{"compound": "YFe4Ge2", "system": "(100) film, about 7 Å thick, with Pb for the outermost Ge", "method": "HSE06 hybrid DFT", "magnetic moment per atom [μ_B/atom]": 1.6}
{"compound": "CuAsF5", "space_group": "C2/c", "system": "sheet, 1 layer", "method": "HSEsol", "remark": "not the ground state", "magnetic moment per atom [μ_B/atom]": 0.1}
{"compound": "Mn2Pt6Ni", "space_group": "Fmmm", "system": "(001) surface, 17.4 Å film", "method": "DFT (PBEsol)", "remark": "not the ground state", "magnetic moment per atom [μ_B/atom]": 0.9}
{"compound": "CuAlF₆(112̄0) slab", "space_group": "R3̄", "system": "4.8 Å thick film", "method": "SOGGA", "magnetic moment per atom [μ_B/atom]": 0.0}
{"compound": "Fe₂NiAs(110) slab", "space_group": "I4̄", "system": "12.9 Å thick film", "method": "optB88-vdW", "magnetic moment per atom [μ_B/atom]": 1.1}
{"compound": "Gd₂Bi₂S₃O₃", "space_group": "Cm", "method": "LC-ωPBE", "magnetic moment per atom [μ_B/atom]": 1.4}
{"compound": "FeIrCo4", "space_group": "Pmmm", "system": "(110) surface, 8.2 Å film", "method": "r2SCAN meta-GGA", "remark": "not the ground state", "magnetic moment per atom [μ_B/atom]": 1.8}
{"compound": "VSiSb(100) slab", "space_group": "P4/nmm", "system": "5.3 Å thick film", "method": "HSE06 hybrid DFT", "magnetic moment per atom [μ_B/atom]": 0.5}
{"compound": "MnSnPb", "space_group": "Ima2", "method": "DFT (PBEsol)", "magnetic moment per atom [μ_B/atom]": 0.8}
{"compound": "Mn₂Ag₂AsS₆", "space_group": "C2/m", "method": "DFT-LDA", "remark": "not the ground state", "magnetic moment per atom [μ_B/atom]": 0.4}
{"compound": "Fe₃Al₂Si(101̄0) slab", "space_group": "P6₃/mmc", "system": "12.4 Å thick film", "method": "HISS", "magnetic moment per atom [μ_B/atom]": 1.2}
{"compound": "Hf2MnRh", "space_group": "Fm-3m", "system": "(110) surface, 4.5 Å film", "method": "EV93", "magnetic moment per atom [μ_B/atom]": 0.4}
{"compound": "L21 TmPd₂Sn", "method": "PBEsol+U", "magnetic moment per atom [μ_B/atom]": 0.4}
{"compound": "LiCe₂O₃H", "space_group": "Immm", "method": "BEEF-vdW", "magnetic moment per atom [μ_B/atom]": 0.3}
{"compound": "Sr₂CoCuP₂", "space_group": "P6̄m2", "method": "MS1", "remark": "doubtful", "magnetic moment per atom [μ_B/atom]": 0.2}
{"compound": "MnPd₄Pt", "space_group": "C2/m", "method": "PBEsol+SOC", "remark": "not the ground state", "magnetic moment per atom [μ_B/atom]": 0.8}